DFT results

ScAgSe2 (P212121), (010) surface, 9.8 Å film by optPBE-vdW => valence band maximum below the vacuum level 5.90 eV
CoBiAsO₅ (P-1, no. 2), Co_As× center, 32 atoms/cell by r2SCAN meta-GGA => net spin magnetisation per cell 18 μB, maximum site-projected spin moment 2.931 μB
Ba₂MnAs₂O₈ (P-1, no. 2) by GGA-PBEsol => maximum site-projected spin moment 4.140 μB
MgCdSSe (Cm) by r2SCAN meta-GGA => average volume per atom 25.7 Å³ per atom
W5As4, (110) film, about 14 Å thick, with Bi for the outermost As by r2SCAN meta-GGA => workfunction 3.96 eV
Cu₃As₂O₈ (P-1, no. 2), Bi_As center, on 1 of 4 sublattice sites by r2SCAN+rVV10 (remark: not the ground state) => net spin magnetisation per cell 6 μB, maximum site-projected spin moment 0.736 μB
Li₄IrO₄(101) (I4/m, no. 87), 9.8-Å-thick slab by GGA-PBEsol (remark: not the ground state; doubtful: two programs disagree under PBEsol) => magnetization M 0.33 μB per atom
BaSrSe₂O₆ (R-3, no. 148), Sb_Se center, on 1 of 8 sublattice sites by HSE06 hybrid DFT (remark: doubtful: the result may have an error that comes from the set-up or the analysis) => maximum site-projected spin moment 0.156 μB
CsZnInCl₆(11-20) (P312, no. 149), 12.9-Å-thick slab by HSEsol => valence band maximum below the vacuum level 8.29 eV
Y₃Sc₂InN₆(100) (C2/m, no. 12), 10.0-Å-thick slab by DFT-LDA => valence band maximum below the vacuum level 3.53 eV
Sn₅Ge₇ (P3, no. 143), In_Sn center (next to 1 Ge and 3 Sn), on 1 of 15 sublattice sites by r2SCAN meta-GGA => average DOS within approximately ±0.4 eV of the Fermi level 0.122 states/eV per atom
BaTa₂S₆ (C2/m, no. 12) by HSE06 hybrid DFT => CBM effective mass 0.74 m0